Simulation summary

When CdRu₂P [Cmcm, no. 63] is calculated with GGA-PBEsol, the calculated band gap is 0.00 eV.